K₂VSbSe₂S₃ (1 2 0) surface (space group Ama2) by the study of adsorption in HSE06+D4 (starting from r2SCAN+rVV10's structures) => energy change on hydrogen adsorption using the HSE06 hybrid functional with Grimme's D4 dispersion -0.19 eV